orthorhombic titanium disilicide (space group Fddd, No. 70), chlorine atoms randomly occupying silicon lattice sites, concentration 9% on the silicon sublattice, 6.2 per 100 sites overall
functional: r2SCAN on PBEsol geometries
DOS at EF: 0.33 states/(eV atom)

amorphous Si₃N₄ with 4.3 NH₂/nm² and 4.3 NH/nm², band of the antisymmetric N-C stretch of CH3 bonded to N (mixed with the rock of CH3 bonded to N; the higher in wavenumber of 2 such; 3 modes per cell) at the reacting site after the step N-H* + Hf(NMe2)4 → N-Hf(NMe2)3* + HNMe2, 1.2 nm² surface cell
functional: r2SCAN+rVV10
remark: one small patch, and a learned potential made the glass; the product may have lower forms
mean length of the bonds involved in the stretch: 1.456 Å
bond-projected interatomic force constant in Cartesian coordinates: 19.5 eV/Å²
weight of the assigned motion in the band: 68 %